{"formula": "tetragonal Cl1 Mo1 Na3 O4", "sg": "P4/nmm, #129", "case": "at 300 K", "xc": "r2SCAN meta-GGA", "tunnelling percent of conductivity": 23}
{"formula": "Er3Au3Sb4", "sg": "I-43d", "case": "at 300 K", "xc": "r2SCAN meta-GGA", "tunnelling percent of conductivity": 9}
{"formula": "cubic B3 Ca4 Li1 N6", "sg": "Im-3m, #229", "case": "at 300 K", "xc": "r2SCAN meta-GGA", "tunnelling percent of conductivity": 9}
{"formula": "triclinic Na2Mg(SeO4)2·2H2O", "sg": "P-1, #2", "case": "at 300 K", "xc": "r2SCAN meta-GGA", "tunnelling percent of conductivity": 22}